initially bare tetragonal SrTiO3(001), TiO2-ended, after replacing 5.0 O per nm² by 2 Cl each, 1.21 nm² cell by r²SCAN+rVV10 (remark: a rebuilt layer, which a real surface needn't reach; from a provisional projection) -> average ICOHP of the intact Sr–O back bonds before surface modification (lifted surface Sr bonded to 5 added Cl) -0.65 eV, average ICOHP of the intact Sr–O back bonds after modification for a lifted surface Sr atom bonded to 5 added Cl -0.68 eV
amorphous InGaZnO4 with 12.0 HBr nm⁻² adsorbed on the clean surface, surface unit cell of 1.16 nm² by r²SCAN+rVV10 (remark: a rebuilt layer, which a real surface needn't reach; from a provisional projection; one patch of a glass that a learned potential made) -> average ICOHP of the intact In–O back bonds before surface modification (lifted surface In bonded to 3 added Br) -2.35 eV, average ICOHP of the intact In–O back bonds after modification for a lifted surface In atom bonded to 3 added Br -2.62 eV
pristine monoclinic WO3(001) slab after adding 2.8 HCl per nm² as adsorbate, surface unit cell of 1.08 nm² by r²SCAN+rVV10 (remark: from a provisional projection) -> ICOHP_avg,before of retained W–O back bonds for surface W that ends up bonded to 1 added Cl -7.01 eV, bond-averaged ICOHP for intact back bonds from surface W with 1 added Cl to neighboring O, after modification -7.02 eV
initially bare α-quartz SiO2(0001), closed by siloxane bridges, after replacing 2.8 O per nm² by S, surface unit cell of 1.44 nm² by r²SCAN+rVV10 (remark: from a provisional projection) -> ICOHP_avg,before of retained Si–O back bonds for surface Si that ends up bonded to 1 added S -9.11 eV, bond-averaged ICOHP for intact back bonds from surface Si with 1 added S to neighboring O, after modification -8.78 eV